Computed values

crystal & space group & case & functional & remark & result \\
\hline
B1 LuS(110) surface & - & 11.3 Å film & DFT (PBEsol) & - & nearest-neighbor distance averaged over all atoms 2.617 Å; film thickness measured between the outermost atomic centers 9.555 Å; closest atom–atom distance 2.554 Å \\
Ag2CuSn & Pmn21 & (100) surface, 9.2 Å film & DFT (PBEsol) & - & nearest-neighbor distance averaged over all atoms 2.764 Å; film thickness measured between the outermost atomic centers 7.125 Å; closest atom–atom distance 2.665 Å \\
K2BrI & P4/mmm & (110) surface, 14.8 Å film & DFT (PBE) & - & nearest-neighbor distance averaged over all atoms 3.509 Å; film thickness measured between the outermost atomic centers 12.48 Å; closest atom–atom distance 3.375 Å \\
Hf$_{2}$CN(10$\bar{1}$0) surface & P$\bar{3}$m1, #164 & 5.4 Å film & DFT-LDA & - & nearest-neighbor distance averaged over all atoms 2.170 Å; film thickness measured between the outermost atomic centers 4.083 Å; closest atom–atom distance 2.148 Å \\
PdBa$_{2}$O$_{3}$(010) surface & Immm, #71 & 6.2 Å film & DFT (PBE) & - & nearest-neighbor distance averaged over all atoms 2.266 Å; film thickness measured between the outermost atomic centers 4.186 Å; closest atom–atom distance 2.066 Å \\
zinc-blende GaN(110) surface & F$\bar{4}$3m, #216 & 8.0 Å film & DFT (PBE) & - & nearest-neighbor distance averaged over all atoms 1.922 Å; film thickness measured between the outermost atomic centers 6.503 Å; closest atom–atom distance 1.861 Å \\
orthorhombic InS(010) surface & - & 5.3 Å film & DFT (PBEsol) & - & nearest-neighbor distance averaged over all atoms 2.636 Å; film thickness measured between the outermost atomic centers 2.849 Å; closest atom–atom distance 2.636 Å \\
rammelsbergite (NiAs$_{2}$) & - & (001) surface, 3.6 Å film & r2SCAN meta-GGA & - & nearest-neighbor distance averaged over all atoms 2.269 Å; film thickness measured between the outermost atomic centers 2.182 Å; closest atom–atom distance 2.269 Å \\
L10 PtNi(110) surface & - & 15.4 Å film & DFT (PBE) & - & nearest-neighbor distance averaged over all atoms 2.615 Å; film thickness measured between the outermost atomic centers 13.41 Å; closest atom–atom distance 2.576 Å \\
rock-salt LiBr(001) surface & - & 16.5 Å film & r2SCAN meta-GGA & - & nearest-neighbor distance averaged over all atoms 2.676 Å; film thickness measured between the outermost atomic centers 13.83 Å; closest atom–atom distance 2.594 Å \\
La$_{2}$ZnP$_{2}$Te(11$\bar{2}$0) surface & P$\bar{6}$m2, #187 & 4.6 Å film & DFT (PBE) & - & nearest-neighbor distance averaged over all atoms 2.553 Å; film thickness measured between the outermost atomic centers 2.750 Å; closest atom–atom distance 2.209 Å \\
galena (PbS) & - & (110) surface, 12.5 Å film & DFT (PBEsol) & - & nearest-neighbor distance averaged over all atoms 2.752 Å; film thickness measured between the outermost atomic centers 10.46 Å; closest atom–atom distance 2.735 Å \\
InGaO$_{3}$(10$\bar{1}$1) surface & R$\bar{3}$, #148 & 8.6 Å film & DFT (PBEsol) & - & nearest-neighbor distance averaged over all atoms 1.922 Å; film thickness measured between the outermost atomic centers 8.387 Å; closest atom–atom distance 1.833 Å \\
MgSiO3 & C2/m & (100) surface, 18.8 Å film & DFT (PBE) & - & nearest-neighbor distance averaged over all atoms 1.717 Å; film thickness measured between the outermost atomic centers 18.41 Å; closest atom–atom distance 1.605 Å \\
Ba$_{3}$Ge$_{2}$(100) surface & P4$_{3}$2$_{1}$2, #96 & 6.2 Å film & DFT (PBEsol) & - & nearest-neighbor distance averaged over all atoms 3.024 Å; film thickness measured between the outermost atomic centers 4.061 Å; closest atom–atom distance 2.621 Å \\
CuAg$_{2}$Co(010) surface & C2/m, #12 & 6.7 Å film & DFT (PBEsol) & - & nearest-neighbor distance averaged over all atoms 2.489 Å; film thickness measured between the outermost atomic centers 5.516 Å; closest atom–atom distance 2.228 Å \\
AgTe$_{2}$Se(100) surface & I4/mmm, #139 & 8.8 Å film & DFT (PBE) & - & nearest-neighbor distance averaged over all atoms 2.831 Å; film thickness measured between the outermost atomic centers 5.812 Å; closest atom–atom distance 2.745 Å \\
Zn$_{4}$SSe$_{2}$Te(11$\bar{2}$0) surface & P3m1, #156 & 6.1 Å film & DFT (PBE) & - & nearest-neighbor distance averaged over all atoms 2.407 Å; film thickness measured between the outermost atomic centers 4.798 Å; closest atom–atom distance 2.270 Å \\
Ga2AlSbAs2 & I-4m2 & (100) surface, 8.2 Å film & r2SCAN meta-GGA & - & nearest-neighbor distance averaged over all atoms 2.475 Å; film thickness measured between the outermost atomic centers 6.767 Å; closest atom–atom distance 2.420 Å \\
MnPS$_{3}$ & C2/m, #12 & 2D form, 2 layers & r2SCAN+rVV10 & not the ground state & nearest-neighbor distance averaged over all atoms 2.143 Å; distance between the outermost atomic planes 9.719 Å; mean interlayer distance 6.479 Å \\
GaW$_{4}$S$_{8}$(001) surface & F$\bar{4}$3m, #216 & 4.9 Å film & DFT (PBE) & - & nearest-neighbor distance averaged over all atoms 2.344 Å; film thickness measured between the outermost atomic centers 2.961 Å; closest atom–atom distance 2.335 Å \\
2H-GaSb(10$\bar{1}$0) surface & - & 3.7 Å film & DFT (PBEsol) & - & nearest-neighbor distance averaged over all atoms 2.618 Å; film thickness measured between the outermost atomic centers 2.036 Å; closest atom–atom distance 2.618 Å \\
ordered Zr$_{0.5}$Ti$_{0.5}$C(110) surface & P4/mmm, #123 & 4.5 Å film & DFT (PBE) & - & nearest-neighbor distance averaged over all atoms 2.141 Å; film thickness measured between the outermost atomic centers 2.293 Å; closest atom–atom distance 2.021 Å \\
fluorite-type Al$_{2}$Pt(110) surface & Fm$\bar{3}$m, #225 & 10.4 Å film & r2SCAN meta-GGA & - & nearest-neighbor distance averaged over all atoms 2.508 Å; film thickness measured between the outermost atomic centers 8.180 Å; closest atom–atom distance 2.491 Å \\
PdPtS$_{4}$ & P2/m, #10 & 2D form, 2 layers & PBE+D3(BJ) & - & nearest-neighbor distance averaged over all atoms 2.387 Å; distance between the outermost atomic planes 7.186 Å; mean interlayer distance 4.698 Å \\
GaBP$_{2}$(11$\bar{2}$0) surface & P3m1, #156 & 3.5 Å film & DFT (PBEsol) & - & nearest-neighbor distance averaged over all atoms 1.972 Å; film thickness measured between the outermost atomic centers 2.446 Å; closest atom–atom distance 1.862 Å \\
NiPdSi$_{2}$(001) surface & P2$_{1}$/m, #11 & 17.5 Å film & DFT (PBEsol) & - & nearest-neighbor distance averaged over all atoms 2.314 Å; film thickness measured between the outermost atomic centers 16.34 Å; closest atom–atom distance 2.264 Å \\
TiHf$_{2}$Se$_{6}$ & R$\bar{3}$, #148 & 2D form, 2 layers & PBE+D3(BJ) & - & nearest-neighbor distance averaged over all atoms 2.596 Å; distance between the outermost atomic planes 9.189 Å; mean interlayer distance 6.031 Å \\
YbNaS$_{2}$(11$\bar{2}$0) surface & R$\bar{3}$m, #166 & 3.9 Å film & DFT (PBE) & - & nearest-neighbor distance averaged over all atoms 2.589 Å; film thickness measured between the outermost atomic centers 2.201 Å; closest atom–atom distance 2.526 Å \\
Sn$_{2}$F$_{3}$I(110) surface & Cmcm, #63 & 12.2 Å film & DFT (PBEsol) & - & nearest-neighbor distance averaged over all atoms 2.348 Å; film thickness measured between the outermost atomic centers 11.19 Å; closest atom–atom distance 2.131 Å \\
Cd$_{2}$SrP$_{2}$ & - & (0001) surface slab, about 15 Å thick (on the ordered crystal's own axes), with Mg for the outermost Cd & DFT (PBE) & - & nearest-neighbor distance averaged over all atoms 2.726 Å; distance between the outermost atomic planes 12.36 Å; shortest interatomic distance between a substituted site and the remainder of the film 2.588 Å \\
Au$_{2}$Sc(100) surface & I4/mmm, #139 & 3.5 Å film & DFT (PBEsol) & - & nearest-neighbor distance averaged over all atoms 2.682 Å; film thickness measured between the outermost atomic centers 1.939 Å; closest atom–atom distance 2.682 Å \\